Computed values

Q: What does r2SCAN meta-GGA give for neutral antisite aluminum on the zirconium sublattice in AlCo₂Zr₂ (P4/mbm, tetragonal) (30-atom cell, from the pure elements)?
A: The ΔE_f is 0.78 eV.

Task: estimate the TM result for a neutral vacancy on the rhodium sublattice (next to 4 Hf, 1 Mg and 3 Zn) in ordered Mg₀.₅Zn₀.₅HfRh₂ (R3̄m, rhombohedral) (32-atom cell, from the pure elements) (remark: doubtful: it includes the strain energy of another functional's geometry).
Answer: ΔE_f 2.78 eV

Q: What does OFR2 give for the neutral hafnium self-interstitial in Hf₂SrN₃ (Immm, orthorhombic) (30-atom cell, from the pure elements) (remark: doubtful: it includes the strain energy of another functional's geometry)?
A: The ΔE_f is 5.48 eV.

Task: estimate the r2SCAN+D3(BJ) result for neutral carbon in an interstitial position in Hf₂Sc₂N₃ (P1̄, triclinic) (28-atom cell, from the pure elements).
Answer: ΔE_f -2.30 eV

Q: What does r2SCAN+D3(BJ)-ATM give for the neutral mercury self-interstitial in HgPd₅As (P4/mmm, tetragonal) (28-atom cell, from the pure elements)?
A: The ΔE_f is 1.73 eV.

Task: estimate the r2SCAN meta-GGA result for neutral antisite platinum on the gallium sublattice (8-fold site) in Ga₃Pt₄ScLa₂ (P4̄m2, tetragonal) (30-atom cell, from the pure elements).
Answer: ΔE_f -0.03 eV

Task: estimate the r2SCAN meta-GGA result for neutral antisite aluminum on the antimony sublattice (next to 4 Al) in ordered Ga₀.₁₂₅Al₀.₈₇₅As₀.₅Sb₀.₅ (R3, rhombohedral) (32-atom cell, from the pure elements).
Answer: ΔE_f 2.15 eV

Q: What does r2SCAN meta-GGA give for a neutral vacancy on the cesium sublattice in elpasolite BiNaCs₂Cl₆ (30-atom cell, from the pure elements)?
A: The ΔE_f is 5.65 eV.

Task: estimate the r2SCAN meta-GGA result for a neutral vacancy on the platinum sublattice in Al₃Pt₂ (P3̄m1, trigonal) (45-atom cell, Pt-rich).
Answer: ΔE_f 3.36 eV

Q: What does DFT (PBEsol) give for the neutral phosphorus self-interstitial in Na₃Ba₃PBi₂ (P31m, trigonal) (27-atom cell, from the pure elements) (remark: doubtful)?
A: The ΔE_f is 0.18 eV.

Task: estimate the r2SCAN meta-GGA result for neutral oxygen in an interstitial position in Mo₆KS₈ (R3̄, rhombohedral) (30-atom cell, from the pure elements).
Answer: ΔE_f -0.60 eV

Task: estimate the rMS-RPBEl result for neutral antisite scandium on the ruthenium sublattice in GaRuSc (P6̄2m, hexagonal) (27-atom cell, from the pure elements) (remark: doubtful: it includes the strain energy of another functional's geometry).
Answer: ΔE_f 1.11 eV